Cd2Al (P-62m) by DFT-r2SCAN (remark: doubtful) => density of states within about 0.2 eV of the Fermi energy 0.326 states/eV per atom
hexagonal Ni1 Sn1 (P63/mmc, No. 194) by optB86b-vdW => density of states within about 0.2 eV of the Fermi energy 0.545 states/eV per atom, mean Fermi velocity ⟨v_F⟩ 6.761 10⁵ m/s
WAl2Cu (P4/mmm) by DFT-r2SCAN => density of states within about 0.2 eV of the Fermi energy 0.452 states/eV per atom, mean Fermi velocity ⟨v_F⟩ 6.319 10⁵ m/s, direction-averaged Drude plasma frequency 6.759 eV, intraband plasma frequency ω_p (E ∥ ab) 6.782 eV, bare c-axis plasma frequency ω_p,c 6.714 eV, direction-averaged ρλ 8.448 10⁻¹⁶ Ω m²
cubic Cu2 Li1 Si1 (Fm-3m, No. 225) by r2SCAN+rVV10 => density of states within about 0.2 eV of the Fermi energy 0.214 states/eV per atom, mean Fermi velocity ⟨v_F⟩ 11.05 10⁵ m/s
orthorhombic Ca1 Rh4 Sn4 Sr1 (Cmmm, No. 65), +1.5% uniaxial strain parallel to [001] by DFT-PBEsol => density of states within about 0.2 eV of the Fermi energy 0.424 states/eV per atom, ΔE vs. the undeformed cell 1.891 meV per atom, uniaxial stress σ (positive in tension) 1.731 GPa
orthorhombic Au1 Ge1 Y2 (Amm2, No. 38) by AM05 => density of states within about 0.2 eV of the Fermi energy 0.507 states/eV per atom, mean Fermi velocity ⟨v_F⟩ 3.402 10⁵ m/s
AgIr7 (P4/mmm), -1.5% biaxial strain in the (110) plane by rSCAN => density of states within about 0.2 eV of the Fermi energy 0.845 states/eV per atom
GeAs (I4mm) by DFT-r2SCAN => density of states within about 0.2 eV of the Fermi energy 0.228 states/eV per atom, mean Fermi velocity ⟨v_F⟩ 14.45 10⁵ m/s, direction-averaged Drude plasma frequency 7.908 eV, intraband plasma frequency ω_p (E ∥ ab) 9.484 eV, bare c-axis plasma frequency ω_p,c 2.776 eV, direction-averaged ρλ 11.89 10⁻¹⁶ Ω m²
VPt (P4/mmm) by DFT (LDA) => density of states within about 0.2 eV of the Fermi energy 0.670 states/eV per atom, mean Fermi velocity ⟨v_F⟩ 4.768 10⁵ m/s
rhombohedral Au4 Ca1 Sb2 (R-3m, No. 166) by DFT-HSE06 => density of states within about 0.2 eV of the Fermi energy 0.152 states/eV per atom
tetragonal Pd1 Pt1 Sc2 (P4/mmm, No. 123) by TM => density of states within about 0.2 eV of the Fermi energy 0.610 states/eV per atom, mean Fermi velocity ⟨v_F⟩ 6.325 10⁵ m/s
orthorhombic chromium monoboride (CrB) (Pnma, No. 62) by DFT-r2SCAN => density of states within about 0.2 eV of the Fermi energy 0.724 states/eV per atom
orthorhombic Al1 O4 W1 (Cmmm, No. 65) by DFT-PBEsol => density of states within about 0.2 eV of the Fermi energy 0.206 states/eV per atom
tetragonal Ag3 Ge1 S4 (I-42m, No. 121) by DFT-r2SCAN => density of states within about 0.2 eV of the Fermi energy 0.726 states/eV per atom
hexagonal Ag1 Cu1 La2 Si2 (P-6m2, No. 187) by vdW-DF3-opt2 => density of states within about 0.2 eV of the Fermi energy 0.448 states/eV per atom
orthorhombic Cu3 Ge1 La4 (Pmm2, No. 25), +1.6% (001) biaxial strain by HISS => density of states within about 0.2 eV of the Fermi energy 0.841 states/eV per atom